First-principles data

Task: estimate the HSE06 on r2SCAN geometries result for a Zn atom (bonded to 4 O at 1.88 to 2.06 Å) in InGaZnO4 (amorphous, low density, 5.24 g/cm³) (undefected host, quenched structure no. 5) (remark: such values missed their lab check; a learned potential made the glass).
Answer: electric quadrupole interaction constant C_Q(⁶⁷Zn) 26.2 MHz